DFT results

At the r²SCAN level, LiRu₂P in Cmcm shows an energy of formation of -0.41 eV/atom. At the GGA-PBEsol level, Ca₂Pt₆Si in C2/m shows an energy of formation of -0.81 eV/atom. At the BEEF-vdW level, TiMo₂NbTe₈ in Pmm2 (remark: doubtful: it includes the strain energy of another functional's geometry) shows an energy of formation of -0.33 eV/atom. According to GGA-PBEsol, CdPbSeTe in P4/nmm has an energy of formation of -0.34 eV/atom. According to LDA, C₃₀H₃₆Br₂N₂O₄ in P-1 has an energy of formation of -0.27 eV/atom. At the r²SCAN level, Pb5GeSe3S3 in P4/mmm shows an energy of formation of -0.56 eV/atom. According to r2SCAN+SOC, In₂PbC in P6₃/mmc has an energy of formation of 0.58 eV/atom. At the GGA-PBEsol level, VZnCd₂Ga₃ in C2/m shows an energy of formation of -0.02 eV/atom. According to HSE06, Ca₂Ta₂O₇ in C2/m has an energy of formation of -3.15 eV/atom. According to GGA-PBEsol, Ag₄AlGa₃Se₈ in C2 has an energy of formation of -0.45 eV/atom. At the LDA level, CaLa₂CoO₆ in R-3 (remark: doubtful: it includes the strain energy of another functional's geometry) shows an energy of formation of -3.00 eV/atom. At the SevenNet-0 (machine-learned potential) level, OsRhPtNi in Pmmm shows an energy of formation of 0.08 eV/atom. At the AM05 level, Cu2ZnSiSSe3 in Cc (remark: doubtful: it includes the strain energy of another functional's geometry) shows an energy of formation of -0.33 eV/atom. At the r2SCAN+D3(BJ) level, Sb3Se4 in R-3m shows an energy of formation of -0.18 eV/atom. According to GGA-PBEsol, ScPd₅As in P4/mmm has an energy of formation of -0.73 eV/atom. At the rev-vdW-DF2 level, GaAlNSb in Pmn2₁ shows an energy of formation of -0.20 eV/atom.